DFT results

| Compound | Case | Method | Remark | Mean harmonic wavenumber weighted by IR intensity [cm⁻¹] |
|---|---|---|---|---|
| (2×1)-reconstructed Si0.5Ge0.5(100) surface with each dimer atom capped by a single H | band of the antisymmetric C-H stretch of CH3 bonded to N (the lower in wavenumber of 2 such; 5 modes per cell) at the reacting site after the step Si-H* + Hf(NEtMe)4 → Si-Hf(NEtMe)3* + HNEtMe, supercell cross-section 1.2 nm² | DFT (PBEsol) | one random arrangement of the alloy; the product may have lower forms | 2915 |